Calculated properties

[r2SCAN+rVV10] freestanding (011)-oriented monoclinic ZrO2 (P21/c) thin film with a thickness of 8 cation layers, 2 H2O adsorbed on each surface per 38 Å² cell (remark: not checked against measurements; sensitive to the arrangement of H): vacuum-level difference ΔE_vac between the two sides (absolute value) = 0.01 eV, ionisation potential shift relative to the clean slab (measured from the bulk valence band maximum, averaged over the two faces) = 0.44 eV
[PBEsol on r2SCAN+rVV10 geometries] freestanding (-111)-oriented monoclinic HfO2 (P21/c) thin film with a thickness of 5 cation layers, 1 HF adsorbed on each surface per 44 Å² cell (remark: not checked against measurements; sensitive to the arrangement of H): vacuum-level difference ΔE_vac between the two sides (absolute value) = 0.69 eV
[LDA on r2SCAN+rVV10 geometries] a free-standing (111) film of 5 cation layers cut from monoclinic (P21/c) Hf0.5Zr0.5O2, Hf and Zr in alternate planes, with 3 NH3 taken up on each face per 49 Å² cell (remark: not checked against measurements; sensitive to the arrangement of H): vacuum-level difference ΔE_vac between the two sides (absolute value) = 0.55 eV